First-principles data

Crystal & System & Theory & Remark & Area-normalized excess energy ΔE/2A (average of both faces, relative to the crystal and free HF and H2O at 0 K) [J/m²] & Energy with respect to the bulk monoclinic (P21/c) phase and isolated HF and H2O molecules at 0 K [meV per cation] \\
\hline
isolated slab with 6 metal-atom layers built from bulk P42/nmc HfO2 in the (001) orientation & Miller indices refer to a 3.6 × 3.6 × 5.2 Å cell, 1 O per 25 Å² cell on each surface replaced by 2 F each & PBEsol on r²SCAN+rVV10 geometries & not checked against measurements; the film left that phase as it relaxed, and what it became depends on the search & -0.333 & 46.8 \\